{"formula": "interstitial C at the asymmetric 86° grain boundary (8 -9 1 5)/(4 -3 -1 -15) in hcp Ru", "case": "site ranked 71 of 84 from the most stable by a learned potential, 0.97 solute atoms per nm²", "xc": "GGA-PBEsol", "remark": "not checked against measurements", "impurity segregation energy from the most stable site in the ruthenium bulk (negative if the impurity is bound) [eV]": -0.19}
{"formula": "Al(acac)I2 adsorbed on Al-terminated θ-CuAl2(001)", "case": "acac: acetylacetonate", "xc": "detailed balance with unit sticking on r2SCAN+rVV10//rev-vdW-DF2", "remark": "the same calculation in rev-vdW-DF2 missed its lab check on binding energies; an adsorbate has partly split", "log10 of the rate constant for desorption in s⁻¹ at 200 °C": -4.1, "log10 of the rate constant for desorption in s⁻¹ at 300 °C": 0.0, "log10 of the rate constant for desorption in s⁻¹ at 400 °C": 3.0}
{"formula": "quartz (SiO2)", "sg": "P3221", "case": "interstitial C, charge 0, C1 symmetry, local vibrational mode: the highest of 2, mainly a stretch of O-C", "xc": "PBEsol at r2SCAN's lattice", "remark": "its lab check passed, but had no case like this", "harmonic vibrational frequency [1/cm]": 1640}
{"formula": "amorphous In2O3", "case": "In atom (with a share of the trapped electrons; neighbours O at 2.07, 2.08 and 2.16 Å; nearest metal In at 3.05 Å; 1.76 Å from the defect) at an O vacancy (charge 0; the missing O was bonded to 4 In; nearest metals In at 1.8 Å, In at 2.2 Å, In at 2.9 Å, In at 3.0 Å and In at 3.1 Å)", "xc": "r2SCAN ΔSCF", "remark": "not checked against measurements; a learned potential made the glass; it may ionize in a larger cell; includes a lasting rearrangement of the glass", "XPS chemical shift ΔE_b of the In 3d level relative to its mean in the defect-free film [eV]": -0.84}
{"formula": "amorphous Al2O3 with 7.2 OH per nm²", "case": "trimethylaluminium adsorbed on a full inhibitor layer of bis(dimethylamino)dimethylsilane (bound by SiMe2(NMe2)2 + H* → SiC4H12N* + C2H7N; 1.8 per nm²), less one molecule per cell,, 1.11 nm² cell, gas at 10 Pa", "xc": "transition-state theory on r2SCAN+rVV10", "remark": "not checked against measurements; one patch of a glass that a learned potential made; the slab has a lower form; with estimated vibrations", "log₁₀ of the equilibrium fractional surface coverage of the undissociated molecule at 250 °C, reactions excluded": 0.0}
{"formula": "diamond cubic Si", "sg": "Fd-3m", "case": "interstitial O next to interstitial O, charge 0, Cs symmetry, local vibrational mode: the 3rd highest of 4", "xc": "r²SCAN", "harmonic wavenumber shift Δν̃ of the doubly ¹⁸O-labeled defect relative to the ¹⁶O/¹⁶O defect [1/cm]": -10.8}
{"formula": "low-density amorphous structure of InGaZnO4 at 4.75 grams per cubic centimetre", "case": "O atom (bonded to 1 In, 1 Ga and 1 Zn; 3.03 Å from the defect) at an O vacancy (charge 0; the missing O was bonded to 1 In and 2 Ga; nearest metals Ga at 1.5 Å, In at 1.9 Å, Ga at 2.7 Å, Zn at 3.2 Å and Zn at 3.3 Å)", "xc": "HSE06 on r2SCAN geometries", "remark": "such values missed their lab check; a learned potential made the glass", "C_Q(¹⁷O) [MHz]": 5.36}
{"formula": "loss of one H atom from adsorbed Ir(C2H5)F5 to the Ir(111) surface, leaving Ir(C2H4)F5* and H*", "xc": "RPBE//rev-vdW-DF2", "remark": "further bonds break past the saddle", "energy barrier for the surface reaction from the adsorbed initial state [eV]": 1.28}
{"formula": "amorphous multicomponent oxide with In, Ga and Zn cations in a mole ratio of 4:2:3", "case": "Ga atom (bonded to 4 O; 3.24 Å from the defect) at an O vacancy (charge +2; the missing O was bonded to 1 In, 1 Ga and 2 Zn; nearest metals Zn at 2.3 Å, Zn at 2.3 Å, Ga at 2.9 Å, Ga at 3.2 Å and In at 3.7 Å)", "xc": "HSE06 on r2SCAN geometries", "remark": "such values missed their lab check; a learned potential made the glass; includes a lasting rearrangement of the glass", "nuclear quadrupole coupling constant C_Q of ⁷¹Ga [MHz]": 24.4}
{"formula": "V_O near the interface of m-HfO2 (001) over amorphous SiO2", "case": "1.7 Å into monoclinic HfO2 from interface 2, site bonded to 3 Hf", "xc": "r²SCAN", "remark": "one site in one model; the same calculation in HSE06 missed its lab check", "Hubbard U of the defect level, U_eff, with q = 0 as the middle charge state [eV]": 1.30, "Hubbard U of the defect level, U_eff, with q = -1 as the middle charge state [eV]": 0.08}
{"formula": "CoSi2", "case": "open step along [11-2] on the (111) surface, fluorite structure, unreconstructed, terrace ending in a whole Si-Co-Si layer, one layer high, from the vicinal (132) surface with terraces 7.5 Å wide, third lowest-energy edge termination in PBEsol at midway chemical potentials, whose least coordinated atom is Co with 4 neighbours, with 1 fewer Si atom per period than the crystal and its terraces would have", "xc": "RPBE on rescaled PBEsol geometries", "remark": "such dipoles came out smaller than the few measured ones", "electric dipole moment of one repeat length of step (positive for work function change ΔΦ < 0) [D]": 0.798}
{"formula": "In-Ga-O in the amorphous phase (In:Ga at. ratio 3:1)", "case": "12 O atoms (those within 4 Å of the defect) at an O vacancy (charge +2; the missing O was bonded to 2 In and 1 Ga; nearest metals In at 2.4 Å, In at 2.5 Å, Ga at 3.0 Å, In at 3.2 Å and Ga at 3.4 Å)", "xc": "r²SCAN", "remark": "not checked against measurements; a learned potential made the glass; without the cell's charged background, about 0.2 eV higher per unit of positive charge", "average initial-state O 1s core-level binding energy shift relative to the same atoms in the defect-free structure [eV]": 0.15}
{"formula": "H_i near the Si3N4/GaN interface, both polar faces of GaN", "case": "0.0 Å into the amorphous Si3N4 from interface 2, the N face, (000-1), of GaN against Si3N4, bonded to 1 N at charge +1, bonded to 1 N at charge -1", "xc": "r²SCAN", "remark": "one site in one model; one charge is only metastable; the H stays a proton, with its electrons on the stack's own atoms; the same calculation in HSE06 missed its lab check", "E_t − E_v (0/-1), GaN [eV]": 0.22}
{"formula": "gas-phase dissociative electron attachment e⁻ + OsMe2 → OsMe + CH3⁻", "xc": "CCSD(T)//ωB97X-D3(BJ)", "remark": "not checked against measurements", "minimum energy thermochemically required for the reaction at 0 K [eV]": 2.58}
{"formula": "zinc-blende GeSi", "sg": "F-43m", "case": "Mg on Si's site", "xc": "DD-RSH-CAM", "remark": "may be too deep; a charge may not be stable", "charge-state transition level (-2/-1) referenced to the VBM [eV]": 0.71, "charge-state transition level (-2/-1) under the CBM [eV]": 0.30}
{"formula": "amorphous multicomponent oxide with In, Ga and Zn cations in a mole ratio of 2:1:2", "case": "O atom (bonded to 2 In and 2 Zn; 3.28 Å from the defect) at an O vacancy holding one H (charge -1; as H on metal; the missing O was bonded to 2 In and 2 Zn; nearest metals Zn at 2.0 Å, In at 2.1 Å, In at 2.3 Å, Zn at 2.4 Å and Ga at 2.7 Å)", "xc": "HSE06 on r2SCAN geometries", "remark": "such values missed their lab check; a learned potential made the glass; it may ionize in a larger cell; metals trap two of the electrons, and in HSE06 such forms are almost never as stable as charge +1; the sign means little, as η is near 1", "C_Q(¹⁷O) [MHz]": -1.20}
{"formula": "Li-Al co-doped wurtzite ZnO with 25% Li and 25% Al on the cation sites", "case": "zero stress, one Zn24Li12Al12O48 special quasirandom structure (SQS), single-domain", "xc": "r²SCAN", "remark": "not checked against measurements", "stiffness matrix element C11 [GPa]": 174, "stiffness matrix element C12 [GPa]": 84, "stiffness matrix element C13 [GPa]": 77, "stiffness matrix element C33 [GPa]": 178, "stiffness matrix element C44 [GPa]": 44}
{"formula": "monoclinic ordered In0.125Al0.875N", "sg": "Cm", "case": "substitutional Gd impurity at the Al site, ordered-alloy cell, site 2a, N coordination number 4, mean interatomic distance to these N atoms 1.91 Å", "xc": "r2SCAN with HSE06 band edges + a polaron self-interaction correction", "remark": "may be too deep; the host's gap may be too narrow; 4f levels left out", "charge-state transition level (0/+1) referenced to the VBM [eV]": 0.33, "charge-state transition level (0/+1) under the CBM [eV]": 4.20}
{"formula": "surface reaction SiF2* → SiF* + F* on the Si-terminated MnP-type RhSi(011) surface (axes b < a < c)", "xc": "optB88-vdW//rev-vdW-DF2", "remark": "not checked against measurements", "reaction energy at infinite separation of the adsorbed species [eV]": 0.12}
{"formula": "Mo(110)/a-Al2O3/Mo(110) stack with 6.2 extra O atoms per nm²", "case": "O atom (bonded to 3 Al at 1.73 to 1.95 Å; 3.4 Å into the amorphous Al2O3 from the electrode's outer plane) in a stack", "xc": "r²SCAN", "remark": "one small model of the interface; the stack has a lower, rebuilt form", "Bader atomic charge Q_B(O) in the electronic ground state [e]": -1.72, "change in the atom's electron count on creating its core hole, for bands within about 1 eV of the Fermi level": 0.00}
{"formula": "bare Co(0001)", "case": "Mo atom (in Cl3MoO; bonded to O and 3 Cl, and to Co of the surface) of the adsorbed product of the step MoOCl4 → MoOCl3* + Cl*, coverage 1.19 per nm²", "xc": "r2SCAN on r2SCAN+rVV10 geometries", "remark": "the product may have lower forms", "Bader effective charge of molybdenum in the ground state [e]": 1.40, "q_Bader(Mo) with the core hole (hole charge included) [e]": 1.02, "ground-state local spin moment of Mo [μ_B]": -1.43, "Mo local magnetic moment (spin part, with core hole) [μ_B]": -1.18, "change in adsorbate Bader electron population from the ground state to the core-hole state (overestimates electron transfer)": 1.20}
{"formula": "layered hexagonal phase of Al0.75Sc0.25N with a boron cation fraction of 12.5%, constrained to stay flat", "case": "fully relaxed Al30Sc12B6N48 supercell, one special quasi-random structure", "xc": "LDA", "remark": "not checked against measurements", "total energy relative to the wurtzite structure [meV per formula unit]": 160.5}
{"formula": "gaseous Zr(NEt2)", "case": "name: (diethylamido)zirconium", "xc": "binary-encounter-Bethe (BEB) theory on Hartree-Fock orbitals with an ωB97M-V threshold", "remark": "not checked against measurements; Hartree-Fock's electronic state may differ from DFT's; a ground state's spin is unsure", "electron-impact ionization rate constant (Maxwellian EEDF, T_e = 2 eV) [m³/s]": 3.7e-15, "electron-impact ionization rate constant (Maxwellian EEDF, T_e = 3 eV) [m³/s]": 1.4e-14, "electron-impact ionization rate constant (Maxwellian EEDF, T_e = 5 eV) [m³/s]": 5.1e-14, "electron-impact ionization rate constant (Maxwellian EEDF, T_e = 10 eV) [m³/s]": 1.8e-13}
{"formula": "elementary step CH3CCHC(CH2)O* + O* → CH2CCHC(CH2)O* + OH* on Mo(110)", "xc": "optB88-vdW//rev-vdW-DF2", "remark": "not checked against measurements", "reaction energy at infinite separation of the adsorbed species [eV]": 0.94}
{"formula": "magnesium-doped wurtzite BeO (8.33% of cation sites)", "case": "fully relaxed Be44Mg4O48 supercell, one special quasi-random structure", "xc": "LDA", "remark": "not checked against measurements", "thickness-extensional coupling factor squared, k_t² [%]": 2.5}
{"formula": "C_O in the TaN(001)/a-SiO2/TaN(001) stack with 4.0 excess O per nm²", "case": "interface 1, 2.3 Å from the electrode's outermost plane, site bonded to 1 Si and 1 Ta, 8.0×10¹³ /cm²", "xc": "GGA-PBEsol", "remark": "one site in one model", "electron transfer to the electrode from the defect (QTAIM/Bader), number of electrons": -0.19, "net atomic charge of C from Bader analysis [e]": -1.59}
{"formula": "cubic ScAl3", "sg": "Pm-3m", "case": "freestanding [110]-oriented nanowire, 0.47 nm in diameter,, modeled as a periodic Al4Sc2 cell of 6 atoms", "xc": "r²SCAN", "remark": "another spin state competes", "N(E_F) [states/(eV atom)]": 0.679}
{"formula": "cubic ZnSe", "sg": "F-43m", "case": "90° Lomer dislocation, b = 1/2⟨110⟩, line direction ⟨110⟩, slip plane (001), lowest-energy core found, periodic dislocation dipole, core separation 19 Å", "xc": "dielectric-dependent r2SCAN hybrid on r2SCAN geometries", "remark": "not checked against measurements; the crystal between the cell's cores is strongly sheared", "total dislocation energy per unit length, core plus elastic, averaged over the Se and Zn cores [eV/Å]": 1.065}
{"formula": "regular O atom near the a-Al2O3/a-In3GaZn2O8 interface", "case": "3.2 Å into the amorphous Al2O3 from interface 2, total charge +1, reaction: O-H → H on another O, sought towards the channel's middle", "xc": "r²SCAN", "remark": "one path at one site in one model; the bonds that change differ from those named; the products have a lower arrangement; not checked against measurements", "reverse barrier [eV]": 0.94, "ΔE = E_final − E_initial [eV]": 0.06}
{"formula": "Ge(110), with one H on each top Ge atom", "case": "recoil ejection of GeH from the surface, kick along the outward normal to the group GeH as a whole, which has 3 Ge-Ge bonds to the surface and whose Ge lies 1.26 Å below the highest atom, 1.36 nm² cell at 0 K, one trajectory after a recoil of 8.827 eV", "xc": "r2SCAN molecular dynamics", "restoring force on GeH at 123.99 fs [eV/Å]": 1.33, "restoring force on GeH at 164.19 fs [eV/Å]": 0.37}
{"formula": "pristine W(110)", "case": "reaction MoCl5 → MoCl4* + Cl* at a full inhibitor layer of diethyl sulfide (bound by Et2S → C2H5S* + C2H5*; 2.7 per nm²), 1.48 nm² supercell, gas pressure 10 Pa", "xc": "transition-state theory on rev-vdW-DF2//r2SCAN+rVV10", "remark": "not checked against measurements; from a constrained structure, not a true saddle; the inhibitors move aside, over an unknown barrier; with estimated vibrations", "Arrhenius activation energy of the surface reaction starting from the adsorbed state at 400 °C [eV]": 0.77, "log10 of the forward rate constant from the adsorbed state (s⁻¹) at 400 °C": 7.4, "log10 k_r (reverse reaction, k_r in s⁻¹) at 400 °C": 11.8, "log10 of the site-normalised forward rate (s⁻¹) at 400 °C, reverse step neglected": 4.1}
{"formula": "an extra Al atom in amorphous SiOCN with 11% H", "case": "charge +1, mean over cells", "xc": "RPA on r2SCAN's orbitals", "remark": "not checked against measurements; the glass is a bond-switching model; from 1 of 3 cells", "r2SCAN-referenced change in the barrier to diffuse 10 Å away from the lowest site [eV]": 0.12}